First-principles data

crystal & space group & case & theory & result \\
\hline
anatase TiO2 & - & point defect Ru_Ti, sublattice concentration 1/10 & B3LYP & calculated energy gap between occupied and unoccupied states 2.350 eV; total spin magnetic moment of the cell 2 μB; maximum spin magnetic moment on a single atom 1.158 μB \\
AuAgCs2Te2 & P-6m2 & - & HSEsol & calculated energy gap between occupied and unoccupied states 0.157 eV \\